Simulation summary

We ran r2SCAN on Ba3AgGa4 (Pmmn) and found that its maximum ρλ over the transport axes is 249 ×10⁻¹⁶ Ω m².

When SrCaPt intermetallic (Pnma, orthorhombic) is calculated with r2SCAN, the maximum ρλ over the transport axes is 42.8 ×10⁻¹⁶ Ω m².

We ran r2SCAN on RuAuAl2 (Cmmm) and found that its maximum ρλ over the transport axes is 18.8 ×10⁻¹⁶ Ω m².

When CuAu2ZnGa (P21/m) is calculated with r2SCAN, the maximum ρλ over the transport axes is 15.6 ×10⁻¹⁶ Ω m².

We ran r2SCAN on Ag$_{3}$Zn$_{4}$In intermetallic (Pmma, orthorhombic) and found that its maximum ρλ over the transport axes is 11.8 ×10⁻¹⁶ Ω m².

When BaCu$_{5}$Au$_{7}$ intermetallic (Imm2, orthorhombic) is calculated with r2SCAN, the maximum ρλ over the transport axes is 26.0 ×10⁻¹⁶ Ω m².

We ran r2SCAN on Ir$_{5}$CuGa$_{6}$ intermetallic (P2/m, monoclinic) and found that its maximum ρλ over the transport axes is 23.8 ×10⁻¹⁶ Ω m².

We ran r2SCAN on lanthanum palladium germanide (La$_{5}$Pd$_{2}$Ge$_{5}$) (C2/m, monoclinic) and found that its maximum ρλ over the transport axes is 45.7 ×10⁻¹⁶ Ω m².